DFT-r2SCAN run on Ta2WCN2 (space group Amm2) finished: mean atomic volume = 11.3 Å^3/atom